{"compound": "CdPbSeTe", "space_group": "P3m1", "system": "on the lattice of CdHgSeTe", "method": "PBEsol", "N(E) within ~0.2 eV of EF [states/eV per atom]": 0.065}
{"compound": "MnTaO2S2", "space_group": "Pm", "system": "at 8 GPa", "method": "PW91", "N(E) within ~0.2 eV of EF [states/eV per atom]": 0.218, "spin polarization around the Fermi energy [%]": 79.25, "largest on-site spin moment [μ_B]": 3.700}
{"compound": "NbHfSe₄", "system": "2D sheet, uniaxial strain of +1% in the sheet plane, transverse to the shortest primitive vector", "method": "SCAN", "N(E) within ~0.2 eV of EF [states/eV per atom]": 0.372}
{"compound": "Na2ZnGe", "space_group": "Cmcm", "method": "WC", "remark": "doubtful", "N(E) within ~0.2 eV of EF [states/eV per atom]": 0.087}